First-principles data

We ran r2SCAN+rVV10 on the orthorhombic copper monotelluride (001)/cubic cadmium selenide (110) interface and found that its shortest nearest-neighbour distance across the interface is 3.51 angstrom and its interface dipole potential step ΔV is -0.25 eV.